DFT results

Experimentally, unstrained AlN (P63mc) has an electronic permittivity of 4.6. Experimentally, unstrained AlN (phase not stated) has a refractive index of 2.2 (visible light).
Task: estimate the AM05 result for AlN [Fm-3m] (-2.4% biaxial strain in the (001) plane).
Answer: lowest q = 0 optical phonon frequency ν_opt (minus sign if imaginary) 373.8 cm^-1, average electronic part of the relative permittivity 5.067, orientationally averaged refractive index in the long-wavelength limit 2.251 and birefringence (n_e − n_o) 0.048

Task: estimate the r2SCAN meta-GGA result for CaCu5 [F-43m, no. 216] (remark: doubtful: two programs disagree under PBEsol).
Answer: directionally averaged resistivity–mean free path product 12.32 10⁻¹⁶ Ω m²

Task: estimate the r2SCAN+D3(BJ)+SOC result for Sc3ZnIn2 [P4/mmm, no. 123].
Answer: DOS near E_F (about ±0.4 eV) 0.599 states/eV per atom

Q: What does r2SCAN+SOC give for SrPd2SiAs [I4mm, no. 107] (using the SrPd2SiP cell parameters)?
A: The DOS near E_F (about ±0.2 eV) is 0.408 states/eV per atom.

Task: estimate the HSE06 hybrid DFT result for HfNbTa2Ge2 [Cmcm].
Answer: atomic volume 17.7 A^3/atom

Q: What does r2SCAN meta-GGA give for Zr2C (dizirconium carbide) [Fd-3m, no. 227] (using the Ti2C cell parameters)?
A: The e-ph coupling constant is 0.356 and the mean free path of electrons at 300 K is 6.301 nm.

Q: What does DFT (PBEsol) give for YScAu2Ge2 [P3m1, no. 156] (biaxial ε_∥ = -0.8%, (0001) plane) (remark: without LO-TO splitting)?
A: The highest phonon wavenumber at q = 0 (without LO–TO splitting) is 235 cm^-1.

Q: What does r2SCAN meta-GGA give for RbGeSbBr6 [P312, no. 149]?
A: The cell length a is 7.241 Å, the length of lattice vector c is 7.625 Å, the mass density is 3.642 g/cc, the mean nearest-neighbour distance is 2.889 Å, the minimum first-shell coordination distance d_min of Ge is 2.819 Å and the maximum first-shell bond length around germanium is 2.819 Å.

Task: estimate the HISS result for CrMo3Ru2 [R-3m, no. 166] (biaxial ε_∥ = -1.2%, (11-20) plane).
Answer: DOS near E_F (about ±0.2 eV) 0.482 states/eV per atom, total energy per atom referenced to zero strain 6.537 meV per atom and mean in-plane stress σ_∥ (positive = tensile) -6.174 GPa

Task: estimate the r2SCAN meta-GGA result for Ba2CuZnGa2 [P-6m2, no. 187].
Answer: ab-plane electron-phonon resistivity at 300 K 48.01 μΩ-cm, e-ph coupling constant 0.837 and mean free path of electrons at 300 K 2.368 nm

Q: What does HSE06+D3 give for BeS (beryllium sulphide) [P-3m1, no. 164] (remark: without LO-TO splitting)?
A: The highest phonon wavenumber at q = 0 (without LO–TO splitting) is 611 cm^-1.

Task: estimate the r2SCAN meta-GGA result for CdHg4Se3Te2 [Imm2] (-0.8% biaxial strain in the (001) plane).
Answer: atomic volume 31.7 A^3/atom

Task: estimate the SevenNet-0 (machine-learned potential) result for Gd2O2S (GOS) [P-3m1, no. 164] (using the Er2O2S cell parameters).
Answer: lowest q = 0 optical phonon frequency ν_opt (minus sign if imaginary) 103.0 cm^-1

Task: estimate the r2SCAN meta-GGA result for RbK3I4Br2Cl2 [P1].
Answer: electron band mass 0.93 m_0

Task: estimate the DFT (PBEsol) result for ZrTiAg [P4/nmm].
Answer: DOS near E_F (about ±0.2 eV) 0.686 states/eV per atom, Voigt–Reuss–Hill shear modulus 40.17 GPa, E_VRH 107.9 GPa, elastic tensor component C11 163.9 GPa, elastic tensor component C12 63.16 GPa and elastic tensor component C13 109.9 GPa

Q: What does DFT (PBEsol) give for CsAuTe3 [C2/c, no. 15]?
A: The Voigt–Reuss–Hill shear modulus is 8.10 GPa, the E_VRH is 21.05 GPa, the frequency of the highest optical mode at Γ in the computed cell is 183.1 cm^-1, the VRH Poisson's ratio is 0.299, the v_L (polycrystal) is 2.075 km/s and the aggregate shear-wave velocity V_S is 1.110 km/s.

Q: What does rVV10 give for Sn3Ge2S10 [P-3m1, no. 164] (biaxial ε_∥ = -1.6%, (0001) plane) (remark: without LO-TO splitting)?
A: The highest phonon wavenumber at q = 0 (without LO–TO splitting) is 359 cm^-1.

Q: What does DFT (PBEsol) give for MgBe2Zn2S5 [R3m]?
A: The K_0 is 78 GPa.

Q: What does DFT (PBEsol) give for In2Te5 [I4/m]?
A: The directional harmonic mean hole mass ⟨1/m_h*⟩⁻¹ is 0.289 m_0, the Voigt–Reuss–Hill shear modulus is 15.22 GPa, the E_VRH is 36.30 GPa, the elastic tensor component C11 is 42.29 GPa and the elastic tensor component C12 is 3.61 GPa.

Task: estimate the DFT (PBEsol) result for MoCuZn [P4mm] (on the lattice of MoIrZn).
Answer: calculated energy gap 0.00 eV

Task: estimate the r2SCAN+D3(BJ) result for Ba3MgO4 [Cmmm, no. 65].
Answer: atomic volume 18.5 A^3/atom

Task: estimate the PET-OMAD-S (machine-learned potential) result for Hf2MoCu [Fm-3m, no. 225] (remark: without LO-TO splitting).
Answer: highest phonon wavenumber at q = 0 (without LO–TO splitting) 178 cm^-1

Q: What does r2SCAN meta-GGA give for Y4AgAl3 [I4/mmm]?
A: The DOS near E_F (about ±0.2 eV) is 0.533 states/eV per atom.

Q: What does DFT (PBEsol) give for MgCd5Te6 [C222, no. 21]?
A: The atomic volume is 34.0 A^3/atom.